1. WSiC2 in P63mc, (11-20) surface, 6.2 Å film: GGA-PBE D(E) averaged from about 0.2 eV below to about 0.2 eV above EF 0.395 states/eV per atom
2. ZrTaC2 in #123, (110)-oriented surface, 6.9 Å film: GGA-PBEsol D(E) averaged from about 0.2 eV below to about 0.2 eV above EF 0.283 states/eV per atom